Calculated properties

Compound, System, Functional, Remark, Energy of the proposed path's top above the adsorbed reactant [eV], Energy of the proposed path's top relative to the gas-phase reactant [eV]
reaction Ru(acac)2(CO)2* → Ru(acac)2(CO)* + CO* on Ru(10-15), acac: acetylacetonate, rev-vdW-DF2, "this method missed its lab check; no saddle, as the path falls straight to the products", 0.04, -3.58